Crystal & Space group & Case & Functional & Remark & Result \\
\hline
tetragonal AuAl(101) surface & P4/nmm, #129 & 8.8 Å thick & LDA & - & work function Φ 4.50 eV \\
Rb2TcBr2I4 & C2/m & (001) surface, 12.6 Å film & CHGNet 0.3.0 (machine-learned potential) & doubtful: a label or description may not fit the structure that was computed & specific surface energy 0.02 J/m^2 \\
orthorhombic Sn$_2$PbCdTe$_4$ & Cmmm, #65 & - & r2SCAN & - & calculated band gap 0.00 eV \\
hexagonal Mg$_3$PtGa$_3$Ge$_2$ & P$\bar{6}$2m, #189 & point defect As$_\text{Ge}$, As doping level: 16.7% & PBEsol & doubtful & DOS within ~0.4 eV of E$_F$ 0.207 states/eV per atom \\
BaAg2Al2 & P4/nmm & neutral Al-on-Ag antisite (5-fold site), 30-atom cell & r2SCAN & - & DOS within ~0.4 eV of E$_F$ 0.509 states/eV per atom \\
rhombohedral CoPd$_2$Ni & R3m, #160 & - & LDA & - & DOS within ~0.2 eV of E$_F$ 1.359 states/eV per atom; spin polarization near the Fermi level -72.88 %; largest atomic spin magnetic moment 1.871 Bohr magnetons \\
cubic Ti$_6$In$_2$N(111) surface & Fm$\bar{3}$m, #225 & 14.3 Å thick & r2SCAN+SOC & - & calculated band gap 0.00 eV \\
LiNbO3-type ZnTiO$_3$ & - & point defect Cu$_\text{Zn}$, 1 out of 8 & LDA+U & - & net spin magnetic moment per cell 1 Bohr magnetons; largest atomic spin magnetic moment 0.661 Bohr magnetons \\